First-principles data

1. As5Cu2KLiMn5 [No. 129]: r2SCAN formation energy from the elements -0.46 eV per atom
2. PtVSbS6 [P21/m]: r2SCAN+rVV10 largest atom-resolved magnetic moment 1.48 Bohr magnetons, magnetization 0.00 T, energy change from FM to the most stable non-FM ordering -96 meV per magnetic atom
3. InRhSb2 [No. 1]: r2SCAN+rVV10 atomic volume 24.4 Å³/atom
4. AuCo3 [No. 59]: r2SCAN total magnetic moment per atom 1.45 μB/atom
5. V7Tc7Ni3Al4B14 [Amm2]: PBEsol shear modulus 167 GPa, tensile modulus 413 GPa
6. GeO5Zn3 [No. 4]: r2SCAN density 5.06 g/cm³, decomposition energy (negative if stable) 33 meV atom⁻¹, cohesive energy 4.19 eV per atom
7. AlGaMnSeTe3 [No. 1]: r2SCAN+rVV10 total magnetic moment per atom 0.00 μB/atom
8. Cu3Ge2Os2O12 [Pn-3]: r2SCAN+U theoretical Eg^dir 1.05 eV
9. R-MnO2: r2SCAN density 4.87 g/cm³, decomposition energy (negative if stable) 10 meV atom⁻¹, cohesive energy 4.97 eV per atom; vs expt.: density 4.87 g/cm³ (ramsdellite, X-ray density); MnO2 (phase not stated): cohesive energy 1299.1 kJ/mol (298.15 K, atomisation enthalpy at 298 K)
10. Fe5GaMn2N8 [No. 139]: r2SCAN B0 225 GPa
11. GaHgISeTe [No. 8]: r2SCAN+rVV10 B0 24 GPa
12. MnCo2CuAl4 [Cmmm]: r2SCAN energy lowering from the most stable collinear to a spiral spin structure 0.0 meV per magnetic atom, spin rotation per unit length along the spiral propagation direction 0 ° per nm, spin-spiral turn angle between the closest neighbors that turn, measured from collinear alignment 0.00 deg, fraction of the spin-twist energy cost canceled by competing exchange interactions 15 %
13. NiSb4Sr3Zn2 [No. 2]: r2SCAN atomic volume 27.1 Å³/atom
14. Nb11Tc7O52 [P3]: r2SCAN theoretical Eg^dir 1.56 eV
15. CoFe2 [No. 123]: r2SCAN density 8.23 g/cm³, decomposition energy (negative if stable) 1 meV atom⁻¹, cohesive energy 4.85 eV per atom, density of states at the Fermi energy 0.38 per eV per atom
16. Co4Fe2GaSi(1 0 0) [No. 123]: r2SCAN surface energy per unit area 2.37 J/m^2
17. Na4Cd2Bi2O [I4/mmm]: r2SCAN+rVV10 B0 32 GPa
18. AlCo5Ni6 [No. 47], double counting: fixed, bands: r2scan, kelvin: 600: r2SCAN+DMFT at 600 K with a fixed double counting, paramagnetic paramagnetic DMFT band gap 0.0 eV, largest dynamically screened local magnetic moment along a single axis in the paramagnetic phase (DMFT) 0.82 Bohr magnetons, maximum instantaneous local moment along a single axis (DMFT) 1.60 Bohr magnetons
19. Ru2Se4Sn [No. 14]: r2SCAN+rVV10 total magnetic moment per atom 0.00 μB/atom
20. Si5Y [No. 143]: r2SCAN density 3.09 g/cm³, decomposition energy (negative if stable) 78 meV atom⁻¹, cohesive energy 4.82 eV per atom, density of states at the Fermi energy 0.18 per eV per atom
21. AlIn3Pt2(2 1 1) [No. 72]: r2SCAN surface energy per unit area 0.93 J/m^2
22. Al2O5Rh [No. 15]: r2SCAN (remark: the magnetic order is undecided) largest atom-resolved magnetic moment 0.40 Bohr magnetons, magnetization 0.13 T, absolute value of the spin polarization at EF 24 %, energy change from FM to the most stable non-FM ordering 0.0 meV per magnetic atom
23. Cu2PtTi [No. 139]: r2SCAN density 11.32 g/cm³, decomposition energy (negative if stable) 112 meV atom⁻¹, cohesive energy 4.94 eV per atom, density of states at the Fermi energy 0.65 per eV per atom
24. Nb3V2N6 [P63/mcm], double counting: following, bands: pbesol, kelvin: 600: PBEsol+DMFT at 600 K, paramagnetic paramagnetic DMFT band gap 0.0 eV, DMFT quasiparticle mass enhancement m*/mb 1.40, Sommerfeld coefficient γ per formula unit from DMFT 20.6 mJ/(mol K²), largest dynamically screened local magnetic moment along a single axis in the paramagnetic phase (DMFT) 0.40 Bohr magnetons, maximum instantaneous local moment along a single axis (DMFT) 1.72 Bohr magnetons
25. CuV12O30 [C2/m]: r2SCAN shear modulus 29 GPa, tensile modulus 77 GPa
26. Mg2O3Zn [No. 164]: HSE06 theoretical energy band gap 4.97 eV
27. Co4SbTe3 [No. 194]: r2SCAN formation energy from the elements -0.03 eV per atom
28. NbWCo2 [Fm-3m]: r2SCAN density 11.68 g/cm³, decomposition energy (negative if stable) 130 meV atom⁻¹, cohesive energy 5.90 eV per atom, density of states at the Fermi energy 0.75 per eV per atom
29. S3Sc2 [No. 166]: r2SCAN+rVV10 density 2.90 g/cm³, cohesive energy 5.67 eV per atom; vs expt.: S3Sc2 (Fddd): density 2.91 g/cm³, cohesive energy 5.71 eV per atom (heats of formation)
30. Al8Fe4La [No. 1], j: 0.76, double counting: fixed, kelvin: 600: PBEsol+DMFT at 600 K with J = 0.76 eV and a fixed double counting proportion of states on the magnetic ions at the poorer edge of the DMFT band gap, defined as 0 if the gap is absent or set by a broad band 0.00 %
31. Ag2O5RuSc [No. 62]: r2SCAN atomic volume 12.8 Å³/atom
32. PtSnY(1 0 1) [No. 62]: r2SCAN surface energy per unit area 1.17 J/m^2